First-principles data

RbLiMgO2 in #12 by r²SCAN -> r2SCAN electronic dielectric constant 2.91
NaLi2Sb in #225 by r²SCAN -> r2SCAN electronic dielectric constant 7.76
KSi2BO6 in #146 by r²SCAN -> r2SCAN electronic dielectric constant 2.40
KMgBr3 in #62 by r²SCAN -> r2SCAN electronic dielectric constant 3.05
Ba2SrWO6 in #225 by r²SCAN -> r2SCAN electronic dielectric constant 4.10
Rb2PO3F in #62 by r²SCAN -> r2SCAN electronic dielectric constant 2.23
AgZrIO6 in #149 by r²SCAN -> r2SCAN electronic dielectric constant 3.84
KSc2InSe4 in #10 by r²SCAN -> r2SCAN electronic dielectric constant 8.39
Zr2BrCl3 in Pnma by r²SCAN -> r2SCAN electronic dielectric constant 8.78
chalcopyrite LiGaSe2 by r²SCAN -> r2SCAN electronic dielectric constant 5.33
sulvanite Cu3VS4 in P-43m by r²SCAN -> r2SCAN electronic dielectric constant 6.83
Lu2MgSe4 in #227 by r²SCAN -> r2SCAN electronic dielectric constant 5.71
K2CuVS4 in Fddd by r²SCAN -> r2SCAN electronic dielectric constant 4.86
Ba2NH in #166 by r²SCAN -> r2SCAN electronic dielectric constant 6.09
PaO2Cl in #63 by r²SCAN -> r2SCAN electronic dielectric constant 4.32
PbMg2I6 in P-3m1 by r²SCAN -> r2SCAN electronic dielectric constant 4.84
Mg(BF4)2 in #12 by r²SCAN -> r2SCAN electronic dielectric constant 1.82
Na2Cd4S5 in #156 by r²SCAN -> r2SCAN electronic dielectric constant 5.09
Si3O4F4 in I4/mcm by r²SCAN -> r2SCAN electronic dielectric constant 1.84
CaGeF6 in #163 by r²SCAN -> r2SCAN electronic dielectric constant 2.00
lanarkite (Pb2O(SO4)) by r²SCAN -> r2SCAN electronic dielectric constant 3.81
pyrite-type MgSe2 by r²SCAN -> r2SCAN electronic dielectric constant 6.44
BaSrNF in #160 by r²SCAN -> r2SCAN electronic dielectric constant 4.67
CsBeF3 in #36 by r²SCAN -> r2SCAN electronic dielectric constant 1.97